According to DFT-r2SCAN, HfNbSi2 (space group Pmc2_1, orthorhombic) has a resistivity × MFP, worst axis of 22.4 ×10⁻¹⁶ Ω m².
According to DFT-r2SCAN, Y2IrSi3 (space group P6_3/mmc, hexagonal) has a ΔHf of -1.0 eV per atom.
At the r2SCAN shifted to the HSE06 gap+SOC level, Tl3Mg2SnCl9 (space group P-3m1, trigonal) shows a direct optical absorption onset E_onset at 1 μm⁻¹ of 3.76 eV, a calculated blueshift of the absorption onset from the bandgap of 0.23 eV, a direct optical absorption onset E_onset at 10 μm⁻¹ of 4.51 eV, an optical absorption coefficient for vertical transitions at a wavelength of 589 nm of 0.00 per μm and a η_max of an ideal 0.5 μm thick solar cell (direct transitions only) of 0.4 %.
According to r2SCAN+U, SrNi2Fe(PO4)3 (space group Imma, orthorhombic) has a d ln M/d ln V of 0.04 and a K of 121 GPa.
At the DFT-r2SCAN level, Ca2Ir2InGa3 (space group Cm, monoclinic) shows an average Bader charge of Ca of 1.39 e, an average Bader charge of Ir of -1.62 e, an average Bader charge of In of 0.11 e and an average Bader charge of Ga of 0.11 e.
At the DFT-r2SCAN level, Sr2Ca2Zn3 (space group R-3m) (remark: metallic, and in good metals electrons carry most of the heat) shows a Pugh's ratio B/G of 1.59, a longitudinal sound velocity of 3.55 km s⁻¹, a transverse sound velocity of 2.07 km s⁻¹, a Debye-averaged speed of sound of 2.30 km s⁻¹, a Debye temperature θD of 219 K and a minimum lattice thermal conductivity of 0.44 W m-1 K-1.
At the DFT-r2SCAN level, YSc5Al3 (space group P6_3/mcm, hexagonal) shows an average Bader charge of Y of 1.15 e, an average Bader charge of Sc of 1.20 e and an average Bader charge of Al of -2.39 e.
According to r2SCAN+rVV10, K3AuS2 (space group R-3c, rhombohedral) has a conduction-band effective mass parallel to the ab plane of 1.3 m_e and an electron effective mass me* along the c direction of 0.27 m_e.
According to DFT-r2SCAN, Sr2Pd3CuSi4 (space group P-4m2, tetragonal) has a single-crystal elastic constant C11 of 169 GPa, a single-crystal elastic constant C12 of 47.8 GPa, a single-crystal elastic constant C13 of 79.5 GPa, a single-crystal elastic constant C33 of 137 GPa, a single-crystal elastic constant C44 of 54.3 GPa and a single-crystal elastic constant C66 of 27.9 GPa.
According to DFT-HSE06, CsMg4P3 (space group P4/mmm) has a calculated VBM–CBM gap of 2.0 eV.
At the r2SCAN+U level, K2InVF6 (space group P-1, triclinic) shows an atomic volume of 17 Å³/atom.
According to r2SCAN+U, BaSr7Cu4Co4O24 (space group Cm, monoclinic) has a 5d-projected local density of states at the Fermi level per eV per barium atom of 0.027, a 4d-projected local density of states at the Fermi level per eV per strontium atom of 0.026, a 3d-projected local density of states at the Fermi level per eV per copper atom of 0.38, a 3d-projected local density of states at the Fermi level per eV per cobalt atom of 0.25 and a 2p-projected local density of states at the Fermi level per eV per oxygen atom of 0.65.